Computed values

## Ru5Sc4V (space group P4/mmm, tetragonal), neutral ruthenium on the vanadium site, 40-atom supercell, referenced to the pure elements
r²SCAN results
formation enthalpy: 1.85 eV

## AgBaGaMg2 (space group I4mm, tetragonal), neutral silver on the gallium site, 25-atom supercell, referenced to the pure elements
r²SCAN results
formation enthalpy: 0.51 eV

## Al3CaGe (space group P1, triclinic), neutral aluminum-site vacancy (site 2 of 3), 25-atom supercell, referenced to the pure elements
PBEsol results
formation enthalpy: 0.41 eV

## C5Ta2W3 (space group Amm2, orthorhombic), neutral carbon-site vacancy (site 3 of 3), 30-atom supercell, referenced to the pure elements
r²SCAN results
formation enthalpy: 1.57 eV